Calculated properties

AuLaO3 (Pbcm)
functional: r²SCAN
net spin moment: 0.00 μ_B/atom

MgCrVO4 (Imma), temperature: 300, grain: 50, mass of: O, mass: 64.0
functional: Boltzmann equation in the hybrid HSE06, with O's mass set to 64
remark: without scattering by spins
average κL at 300 K (HSE06 BTE, one element's mass modified): 17.85 W/mK
lattice thermal conductivity along the most conductive direction at 300 K from the Boltzmann transport equation (HSE06, atomic mass of one element changed): 19.10 W/mK
lowest directional κL at 300 K from the HSE06 phonon Boltzmann transport equation with one element's mass modified: 15.74 W/mK
HSE06 BTE anisotropy factor of κ_lat (max/min over directions) at T = 300 K with the mass of one atomic species changed: 1.21
HSE06-BTE mean phonon thermal conductivity κph at 300 K with no isotope disorder and the mass of one element substituted: 17.93 W/mK
κ_lat(300 K) along the a axis from the BTE with HSE06 force constants and mass substitution on one element: 15.74 W/mK

MgSc3C4 (Immm)
functional: r²SCAN
volumetric mass density: 3.55 g/cc
energy relative to competing phases: 30 meV/atom
cohesive energy: 5.99 eV per atom
DOS at the Fermi level: 0.24 per eV per atom

Ti4HfN (C2/c), (21-1) surface plane
functional: PBEsol
surface formation energy: 2.34 J m-2

RhAgK2Br6 (P-3m1)
functional: r2SCAN+rVV10
theoretical Kane energy at the minimum direct band gap: 0.00 eV

γ-MoBi2O6
functional: r2SCANh
formation energy per atom: -1.70 eV per atom

InNi2Dy (Pmma)
functional: r2SCAN+rVV10
formation energy per atom: -0.50 eV per atom

AuGd3O6 (P-1)
functional: r²SCAN
bulk elastic modulus: 145 GPa

Ti6Ga2C (P4/mmm)
functional: r2SCAN, for the best-conducting or the mean polarisation
remark: above a zero of ε1 at 0.49 eV that is too damped to count
energy of the first plasmon for the polarisation of highest conductivity or averaged over polarisations: 16.58 eV

LaGeBi (Cmcm), pair: Bi Ge
functional: PET-MAD scaled to r2SCAN+rVV10, in a cluster expansion on structures that the potential relaxed and DFT didn't
order–disorder temperature TOD from a cluster expansion fitted to ML-potential energies and scaled to DFT: 2280 K
degree of antisite disorder at T = 1000 K from an ML-potential cluster expansion rescaled to DFT: 4.8 %
E_ord (MLIP-CE, scaled to DFT): 92 meV/atom

α-Mg2SiO4, temperature: 300, grain: 20
functional: Boltzmann equation in PET-MAD, on a structure that the potential relaxed and DFT didn't
average lattice thermal conductivity at 300 K from the Boltzmann transport equation with a machine-learned potential: 9.90 W/mK
lattice contribution to the thermal conductivity at 300 K, maximum over all directions (Boltzmann transport, machine-learnt potential): 12.79 W/mK
lowest principal lattice thermal conductivity (LTC) at 300 K from a phonon BTE calculation with a machine learning potential (MLP): 5.84 W/mK
ratio of maximum to minimum directional lattice thermal conductivity at 300 K from the Boltzmann transport equation with a machine learning interatomic potential: 2.19
Tr(κL)/3 of the isotope-pure crystal at 300 K from the phonon Boltzmann equation with an ML interatomic potential: 10.03 W/mK
mean ratio of phonon linewidth to phonon frequency at 300 K from the Boltzmann equation with MLIP force constants: 1.33 %
experiment: thermal conductivity = 3 W/(m K) (forsterite, ceramic, approximate typical value)

Si3As4 (P-43m)
functional: r2SCAN+rVV10
shear modulus μ: 47 GPa
Young's modulus: 115 GPa